Calculated properties

compound; symmetry; method; theoretical band gap [eV]
Ag2HgSiS4; Pmn21; DFT-HSE06; 1.73